Task: estimate the rev-vdW-DF2 result for MoS2 (P63mc, No. 186) (lattice parameters set to VS2 values).
Answer: calculated electronic band gap 0.00 eV

Task: estimate the GFN1-xTB (tight binding) result for MoW2S4Se2 (P-3m1).
Answer: density of states within about 0.2 eV of the Fermi energy 0.428 states/eV per atom